compound, case, functional, remark, energy of the molecule beside the bond before it reacts (relative to the free gas and the empty glass) [eV]
compacted SiO2 glass, "reaction Si-O + HCl → Si-Cl + H-O of one molecule with one Si-O bond, single typical site: bond length 1.62 Å, Si under attack with 4 O neighbors, departing O with 2 Si neighbors and a bond angle of 137°", rev-vdW-DF2 on r2SCAN+rVV10 geometries, not checked against measurements; the glass is a bond-switching model, 1.36
glassy GeSe2, "reaction Se-Se + HBr → Se-Br + H-Se of one molecule with one Se-Se bond, single bond picked as typical, 2.35 Å, attacked Se with Se/Ge neighbour counts 1/1, leaving Se with Se/Ge counts 1/1, angle 91° to the bond", rev-vdW-DF2 on r2SCAN+rVV10 geometries, not checked against measurements; a learned potential made the glass; includes a lasting rearrangement of the glass, -0.36